First-principles data

| Formula | Space group | System | Functional | Result |
|---|---|---|---|---|
| TaGeW₂Si₂ | Amm2, orthorhombic | at the lattice parameters of HfGeW₂Si₂ | DFT (PBEsol) | near-Fermi-level density of states (DOS, window half-width ≈ 0.2 eV) 0.555 states/eV per atom |
| Os₂Ba₂O₇ | Fd-3m, cubic | - | PET-OMat-S (machine-learned potential) | cell volume per atom 14 Å³ per atom |
| Sc2S2Se | Immm | +3% shear strain between [001] and [100] | GLLB-SC | directional harmonic mean hole mass ⟨1/mh*⟩⁻¹ 0.405 m_e |
| Zr2Ta3NbN2 | P4mm | - | r2SCAN meta-GGA | formation energy from the elements -0.9 eV per atom |